Computed values

Within r2SCAN, a neutral H-site vacancy in a sheet of LaHI2 (64-site supercell) is found to have an ionization energy of 4.42 eV.

an intermetallic Zr3Ag5(110) slab (P4/mmm) (4.7 Å thick) was studied in PET-MAD-S 1.6 (machine-learned potential), where its surface energy per unit area equals 1.24 J m-2.

Bi substituting for In in silver indium telluride (I-42d) (substitution level 1/10) was studied in HSE06, where its lattice parameter a equals 6.550 angstrom, its c lattice constant equals 12.92 angstrom, its average nearest-neighbor distance at the 4-coordinate dopant site equals 3.017 angstrom and its relative change in volume per atom equals 1.242 %.

A (110) slab of yttrium scandium indium nitride (YScIn2N4) (P4mm) (11.7 Å thick) was studied in HSE06, where its ionization energy equals 4.27 eV.

an intermetallic Y3Co2(10-11) slab (P-3m1) (9.8 Å thick) was studied in r2SCAN, where its workfunction equals 2.94 eV.

an intermetallic CaMgCu(100) slab (P4/nmm) (4.2 Å thick) was studied in r2SCAN (remark: doubtful), where its density of states N(E) averaged over approximately EF ± 0.2 eV equals 0.499 states/eV per atom.

Within r2SCAN, a rhodium(III) oxide(010) slab (Pbcn) (7.7 Å thick) is found to have a workfunction of 5.57 eV.

Within PBEsol, an intermetallic Co2PtNi8(001) slab (C2/m) (10.7 Å thick) is found to have a workfunction of 4.43 eV.